BaCrSn2F8 (P-1) was studied in r2SCAN+U+rVV10, where its nearest neighbours (Cr–F) equals 1.94 Å, its nearest neighbours (Sn–F) equals 2.18 Å and its nearest neighbours (Ba–F) equals 2.65 Å.

Within r²SCAN, Pd₅ZnSe (P4/mmm, #123) is found to have a percent change of axes for 1 percent of volume (a) of 0.33 and a percent change of axes for 1 percent of volume (c) of 0.33.